Simulation summary

With transition-state theory on HSE06-D3(BJ)//r²SCAN+rVV10, we obtain for the reaction [C4H10O2Si]H* + Ru(EtCp)2 → [C4H10O2Si]Ru(EtCp)* + EtCpH (Ru(EtCp)2 = bis(ethylcyclopentadienyl)ruthenium) at a full inhibitor layer of butyltrihydroxysilane (bound by Si(nBu)(OH)3 + H* → SiC4H11O2* + H2O; 2.8 per nm²), less one molecule per cell, on a-SiO2 (4.1 OH/nm²) (1.45 nm² supercell, gas pressure 10 Pa) (remark: not checked against measurements; an unconfirmed saddle; one patch of a glass that a learned potential made; the slab has a lower form; with estimated vibrations) a log10 of the first-order rate constant for reaction of the adsorbed species, in s⁻¹, at 250 °C of -11.4.